Calculated properties

compound, symmetry, system, functional, result
ScFe₆Ge₄, R3̄m, parallel magnetic moments, PBEsol, magnetic moment per atom 0.90 μ_B/atom
Hf3Ga2, P4/mbm, +2% biaxial strain in the (001) plane, optB88-vdW, D(E) averaged from about 0.2 eV below to about 0.2 eV above E_F 1.007 states/eV per atom